First-principles data

Calculations on Ca2Ir (space group I4/mcm) with GGA-PBE yield a calculated Eg of 0.00 eV.

Calculations on Li3Mg2BiTe2 (space group I-4m2) with r²SCAN yield a ρ_calc of 4.02 g/cc, a signed distance to the hull of all other phases (positive above) of 51 meV per atom and a cohesive energy per atom of 2.74 eV atom⁻¹.

Calculations on TiSnSb (space group Pnma) with GGA-PBEsol yield a ρ_calc of 7.54 g/cc and a DOS at the Fermi level of 0.57 per eV per atom.

With HSE06, with the vacuum from r2SCAN+rVV10, we obtain for Be2ThSe4 (021) (space group C222) an IP_HSE06 of 6.14 eV and an E_vac − EC (HSE06) of 4.64 eV.

Calculations on zirconium(I) chloride (space group R-3m) with r2SCAN+rVV10 yield a ρ_calc of 4.66 g/cc, a signed distance to the hull of all other phases (positive above) of -57 meV per atom, a cohesive energy per atom of 5.23 eV atom⁻¹ and a DOS at the Fermi level of 0.23 per eV per atom.

With r²SCAN, we obtain for Li3AgTe2 (space group Pn-3m) a net magnetization of 0.00 μB/atom.

With r²SCAN, we obtain for SiO2 (α-quartz) + 2 O + 2 H (structure no. 093488) an E − E_initial of 0.07 eV.

With r²SCAN, we obtain for Ca3Y2O6 (space group C2) a formation enthalpy of -3.42 eV atom⁻¹.